Calculations on Al₃AsSe₃ (Cm, monoclinic) with HSE06+D3 yield a high-frequency relative permittivity of 6.11, a lowest zone-centre optical mode frequency of 51 cm-1 and a highest phonon frequency at Γ with the non-analytical term correction of 464 cm-1.

With r2SCAN meta-GGA, we obtain for β-GaO(OH) (Pmn21) a high-frequency relative permittivity of 3.64, a lowest zone-centre optical mode frequency of 158 cm-1 and a highest phonon frequency at Γ with the non-analytical term correction of 2968 cm-1.

Calculations on LiSiBO₄ (R3, rhombohedral) with r2SCAN meta-GGA yield a high-frequency relative permittivity of 2.64, a lowest zone-centre optical mode frequency of 142 cm-1 and a highest phonon frequency at Γ with the non-analytical term correction of 1196 cm-1.

With r2SCAN meta-GGA, we obtain for CuKrI (P4/nmm, tetragonal) a high-frequency relative permittivity of 3.37.

Calculations on RaBa₃O₄ (Pm3̄m, cubic) with r2SCAN meta-GGA yield a high-frequency relative permittivity of 3.89, a lowest zone-centre optical mode frequency of 48 cm-1 and a highest phonon frequency at Γ with the non-analytical term correction of 397 cm-1.

Calculations on GaAl₂RhO₆ (R3̄, rhombohedral) with r2SCAN meta-GGA yield a high-frequency relative permittivity of 4.59, a lowest zone-centre optical mode frequency of 144 cm-1 and a highest phonon frequency at Γ with the non-analytical term correction of 781 cm-1.

With r2SCAN meta-GGA, we obtain for LuPaO₄ (P4/mmm, tetragonal) a high-frequency relative permittivity of 5.08, a lowest zone-centre optical mode frequency of 111 cm-1 and a highest phonon frequency at Γ with the non-analytical term correction of 636 cm-1.

With r2SCAN meta-GGA, we obtain for Lu2Si2O7 (C2/m) a high-frequency relative permittivity of 3.10, a lowest zone-centre optical mode frequency of 91 cm-1 and a highest phonon frequency at Γ with the non-analytical term correction of 1172 cm-1.

With r2SCAN meta-GGA, we obtain for K2Cd2O3 (P21/c) a high-frequency relative permittivity of 4.18, a lowest zone-centre optical mode frequency of 24 cm-1 and a highest phonon frequency at Γ with the non-analytical term correction of 587 cm-1.

Calculations on Cs₂ZnO₂ (Ibam, orthorhombic) with r2SCAN meta-GGA yield a high-frequency relative permittivity of 3.54, a lowest zone-centre optical mode frequency of 32 cm-1 and a highest phonon frequency at Γ with the non-analytical term correction of 469 cm-1.

Calculations on TlCaI₃ (Pnma, orthorhombic) with r2SCAN meta-GGA yield a high-frequency relative permittivity of 4.52.

Calculations on Na₂PbHg₃Cl₁₂ (C2/m, monoclinic) with HSE06+D3 yield a high-frequency relative permittivity of 3.16, a lowest zone-centre optical mode frequency of 21 cm-1 and a highest phonon frequency at Γ with the non-analytical term correction of 353 cm-1.